Crystal  Space group  System  Method  Remark  Result  experiment
HfCoNiSi3  R3m  +0.5% biaxial strain in the (0001) plane  PET-OMAD-S (machine-learned potential)  -  softest optical mode frequency at q = 0 (negative if unstable) 108.4 1/cm  -
C₃S₂  Cmce, orthorhombic  -  HSE06+D3  -  softest optical mode frequency at q = 0 (negative if unstable) 20.51 1/cm  -
ordered Ba₀.₅Sr₀.₅CdSi₀.₇₅Ge₀.₂₅  I4mm, tetragonal  -  LDA  -  theoretical band gap E_g 0.00 eV  -
hexagonal close-packed Pb  -  C2/m before relaxation  PBEsol  -  transverse wave speed c_T in a polycrystalline solid 1.079 km/s; elastic Debye temperature θ_D 117.0 K  Pb (Fm-3m): transverse speed of sound 690 m/s (polycrystal, 293 K, isotropic, unbounded solid), Debye temperature 105 K (0 K, from elastic constants)
Ir₄SeS₃F₄  R3m, rhombohedral  -  vdW-DF3-opt1  -  theoretical band gap E_g 1.13 eV  -
L10 FeNi  -  +1.5% [100] uniaxial strain  HSE06  -  softest optical mode frequency at q = 0 (negative if unstable) 217.4 1/cm  -
ordered Ca₂Ta₀.₅Nb₀.₅N₃  C2, monoclinic  -  PBEsol  -  hole effective mass m_h* harmonically averaged over directions 0.529 m_0  -
cadmium indium bismuth telluride CdInBiTe  R3m, rhombohedral  -  PET-OMat-S (machine-learned potential)  without LO-TO splitting  top zone-centre optical mode 140 1/cm  -
Hf3VC4  Pm-3m  -  PBEsol  -  atomic volume 11.4 Å3/atom  -
Ta₂PtPd intermetallic  Cmmm, orthorhombic  under biaxial strain of +1% in the (001) plane  PBEsol  -  near-Fermi-level density of states (DOS, window half-width ≈ 0.2 eV) 0.633 states/eV per atom; Fermi velocity averaged over the Fermi surface 5.479 10⁵ m/s; mean in-plane normal stress in the tension-positive convention 5.061 GPa  -
HP-Bi2O3  P31c  +1.6% biaxial strain in the (10-10) plane, other dimensions held  r²SCAN  -  softest optical mode frequency at q = 0 (negative if unstable) -31.46 1/cm; mean high-frequency relative permittivity 6.143; directionally averaged long-wavelength refractive index 2.478  unstrained Bi2O3 (P21/c): refractive index 2.45 (at 589 nm)
Ga₄N₂PAs  I-4, tetragonal  -  PET-OMat-S (machine-learned potential)  -  isotropic average of the lattice thermal conductivity tensor at 300 K 38.03 W/m-K; basal-plane (⊥ c) lattice thermal conductivity at T = 300 K 39.52 W/m-K; lattice thermal conductivity in the c direction at 300 K 35.06 W/m-K; directionally averaged lattice thermal conductivity at 300 K without isotope scattering 39.23 W/m-K  -
AlKPH  P6₃mc, hexagonal  same cell size and shape as RbAlPH  HSE06  -  theoretical smallest valence-to-conduction band gap at the same k-point 3.605 eV  -
Al₂Cd₂Se₃Te₂  P-3m1, trigonal  -  PET-OMAD-S+D3(BJ) (machine-learned potential)  -  elastic stiffness coefficient c44 14.68 GPa; VRH Poisson's ratio 0.315  -
VRuIrGa intermetallic  F-43m, cubic  4.5 GPa  PBEsol  -  softest optical mode frequency at q = 0 (negative if unstable) 185.1 1/cm  -
Sn₃TaS₅Te₂Se  Pm, monoclinic  -  LDA  -  theoretical band gap E_g 0.00 eV  -
Al2S3  C2/m  -  PBEsol  -  total energy with respect to the I41md structure -23.28 meV per atom  -
lutetium zirconium titanium phosphide LuZrTi₂P₂  I4mm, tetragonal  under biaxial strain of +1.5% in the (001) plane  LDA  -  near-Fermi-level density of states (DOS, window half-width ≈ 0.2 eV) 0.753 states/eV per atom; energy relative to the unstrained structure 6.627 meV per atom; mean in-plane normal stress in the tension-positive convention 4.329 GPa  -
KInO2  R3m  -  HSEsol  -  theoretical smallest valence-to-conduction band gap at the same k-point 3.868 eV  -
Ga₃PAsSb  Cm, monoclinic  -  PBEsol  -  formation energy per atom -0.23 eV per atom  -
FeGa2Se4  I-42m  -  HSE06  -  max. atomic spin moment m_s 3.573 μB  -
Mg₂Rh₃In intermetallic  Cmmm, orthorhombic  -2.25% [100] uniaxial strain  r²SCAN  -  near-Fermi-level density of states (DOS, window half-width ≈ 0.2 eV) 0.372 states/eV per atom; energy relative to the unstrained structure 4.820 meV per atom; uniaxial stress σ (positive in tension) -4.483 GPa  -
SnMoS3Te  P3m1  at 4 GPa  optB88-vdW  doubtful  near-Fermi-level density of states (DOS, window half-width ≈ 0.2 eV) 0.454 states/eV per atom  -
CdAu₂SiSe₂Te₂  C2, monoclinic  -  PBEsol  -  mean distance d_avg of the 4 nearest atoms from the Au site 2.689 Å  -
potassium rhodium sulfide KRhS₂  P-3m1, trigonal  -  HSE06  -  theoretical band gap E_g 2.29 eV  -
Cs2Na3LiBiAs  Pm  -  HSE06  -  mean distance d_avg of the 6 nearest atoms from the Bi site 3.155 Å  -
cesium potassium actinium telluride Cs₂KAc₃Te₆  C2/m, monoclinic  -  PET-MAD-S 1.6 (machine-learned potential)  -  atomic volume 44.0 Å3/atom  -
ordered Ba₀.₅Sr₀.₅CaOSe  P3m1, trigonal  -  PBEsol  -  CBM effective mass 0.33 m_0  -
SrBaNaO₆I  F-43m, cubic  -  PBEsol  -  elastic Debye temperature θ_D 401.9 K  -
barium lanthanum iridium germanide BaLaIr₂Ge₂  P4mm, tetragonal  -  PET-OMAD-S (machine-learned potential)  -  incompressibility 63 GPa  -
HfTi4Mn  C2/m  -3.6% biaxial strain in the (001) plane  MACE-MPA-0 (machine-learned potential)  -  atomic volume 16.1 Å3/atom  -
beryllium cadmium mercury telluride BeCdHgTe₃  P3m1, trigonal  -  PBEsol  -  formation energy per atom -0.21 eV per atom  -